LiInMo2O8 in P2_1/c, no. 14 by r²SCAN => average net Bader charge per Li atom 0.92 e, average net Bader charge per In atom 2.09 e, average net Bader charge per Mo atom 2.75 e, average net Bader charge per O atom -1.06 e
Mn3Pd12Al in P4/mmm, no. 123 by r²SCAN => average net Bader charge per Mn atom 0.97 e, average net Bader charge per Pd atom -0.39 e, average net Bader charge per Al atom 1.76 e
Mg3Pt2Au in P4/mmm, no. 123 by r²SCAN => average net Bader charge per Mg atom 1.62 e, average net Bader charge per Pt atom -1.74 e, average net Bader charge per Au atom -1.38 e
Sr3PtI3 in P21/m by r2SCAN+rVV10 => average net Bader charge per Sr atom 1.43 e, average net Bader charge per Pt atom -1.90 e, average net Bader charge per I atom -0.80 e
CsEu2I5 in P21/c by r2SCAN+rVV10 => average net Bader charge per Cs atom 0.81 e, average net Bader charge per Eu atom 1.49 e, average net Bader charge per I atom -0.76 e
Mg17AuAl11 in Cm, no. 8 by r²SCAN => average net Bader charge per Mg atom 1.39 e, average net Bader charge per Au atom -3.53 e, average net Bader charge per Al atom -1.82 e
BaGeO3 in P-62m by r²SCAN => average net Bader charge per Ba atom 1.63 e, average net Bader charge per Ge atom 2.42 e, average net Bader charge per O atom -1.35 e
Hägg carbide (Fe5C2) by r²SCAN => average net Bader charge per Fe atom 0.52 e, average net Bader charge per C atom -1.31 e
FeNiAl2 in P4/mmm, no. 123 by r²SCAN => average net Bader charge per Fe atom -1.84 e, average net Bader charge per Ni atom -1.73 e, average net Bader charge per Al atom 1.79 e
LaGeSi in I-4m2, no. 119 by r²SCAN => average net Bader charge per La atom 1.47 e, average net Bader charge per Ge atom -0.83 e, average net Bader charge per Si atom -0.64 e
CsGaBr3 in P2_1/c, no. 14 by r2SCAN+rVV10 => average net Bader charge per Cs atom 0.86 e, average net Bader charge per Ga atom 0.96 e, average net Bader charge per Br atom -0.61 e
InMo6S8 in R-3 by r²SCAN => average net Bader charge per In atom 1.23 e, average net Bader charge per Mo atom 1.02 e, average net Bader charge per S atom -0.91 e
HfZr2Ir3 in Immm by r²SCAN => average net Bader charge per Hf atom 1.78 e, average net Bader charge per Zr atom 1.74 e, average net Bader charge per Ir atom -1.76 e
Bi4SnTe7 in P-3m1, no. 164 by r2SCAN+rVV10 => average net Bader charge per Bi atom 0.76 e, average net Bader charge per Sn atom 0.72 e, average net Bader charge per Te atom -0.54 e
Ni2PdF6 in P4_2/mnm, no. 136 by r2SCAN+U => average net Bader charge per Ni atom 1.51 e, average net Bader charge per Pd atom 1.34 e, average net Bader charge per F atom -0.73 e
Hf6MoSb2 in P-62m, no. 189 by r²SCAN => average net Bader charge per Hf atom 0.98 e, average net Bader charge per Mo atom -2.21 e, average net Bader charge per Sb atom -1.83 e
Fr2PtF6 in P-3m1, no. 164 by r²SCAN => average net Bader charge per Fr atom 0.96 e, average net Bader charge per Pt atom 2.00 e, average net Bader charge per F atom -0.65 e
AcCuZnP2 in P3m1, no. 156 by r²SCAN => average net Bader charge per Ac atom 1.79 e, average net Bader charge per Cu atom 0.22 e, average net Bader charge per Zn atom 0.63 e, average net Bader charge per P atom -1.32 e
V3Ni5 in Cmmm, no. 65 by r²SCAN => average net Bader charge per V atom 0.91 e, average net Bader charge per Ni atom -0.54 e
Mg(VO)4(PO4)4 in P1, no. 1 by r2SCAN+U => average net Bader charge per Mg atom 1.79 e, average net Bader charge per V atom 2.33 e, average net Bader charge per P atom 3.89 e, average net Bader charge per O atom -1.33 e
K2TlAl3F12 in R-3m, no. 166 by r²SCAN => average net Bader charge per K atom 0.93 e, average net Bader charge per Tl atom 0.89 e, average net Bader charge per Al atom 2.64 e, average net Bader charge per F atom -0.89 e
Pt2Bi3 in R-3c by r2SCAN+rVV10 => average net Bader charge per Pt atom -0.82 e, average net Bader charge per Bi atom 0.55 e
C4H12N2NiO6S2 in P21/c by r2SCAN+rVV10 => average net Bader charge per N atom -1.11 e, average net Bader charge per H atom 0.19 e, average net Bader charge per Ni atom 1.34 e, average net Bader charge per C atom 0.09 e, average net Bader charge per O atom -1.41 e, average net Bader charge per S atom 3.32 e
MnPt15Cu4 in P4/mmm by r²SCAN => average net Bader charge per Mn atom 1.14 e, average net Bader charge per Pt atom -0.21 e, average net Bader charge per Cu atom 0.51 e
Y4Rh3Si in Pmm2 by r²SCAN => average net Bader charge per Y atom 1.60 e, average net Bader charge per Rh atom -1.72 e, average net Bader charge per Si atom -1.25 e
BiSb2 in Cm by r2SCAN+rVV10 => average net Bader charge per Bi atom 0.21 e, average net Bader charge per Sb atom -0.11 e
NaMnBr2Cl in Cmcm, no. 63 by r2SCAN+U+rVV10 => average net Bader charge per Na atom 0.89 e, average net Bader charge per Mn atom 1.40 e, average net Bader charge per Br atom -0.75 e, average net Bader charge per Cl atom -0.80 e
ZrSnO4 in I-4m2, no. 119 by r²SCAN => average net Bader charge per Zr atom 2.69 e, average net Bader charge per Sn atom 2.62 e, average net Bader charge per O atom -1.33 e
CHKN4O in P2_1/c, no. 14 by r2SCAN+rVV10 => average net Bader charge per K atom 0.88 e, average net Bader charge per C atom 1.87 e, average net Bader charge per O atom -1.32 e, average net Bader charge per N atom -0.49 e, average net Bader charge per H atom 0.55 e
BiSn4Se7 in Cm, no. 8 by r2SCAN+rVV10 => average net Bader charge per Bi atom 1.10 e, average net Bader charge per Sn atom 1.09 e, average net Bader charge per Se atom -0.78 e
GdCu4Au in F-43m, no. 216 by r²SCAN => average net Bader charge per Gd atom 1.56 e, average net Bader charge per Cu atom -0.18 e, average net Bader charge per Au atom -0.84 e
Ra2VSi2O8 in P4bm by r2SCAN+U => average net Bader charge per Ra atom 1.70 e, average net Bader charge per V atom 2.17 e, average net Bader charge per Si atom 3.31 e, average net Bader charge per O atom -1.52 e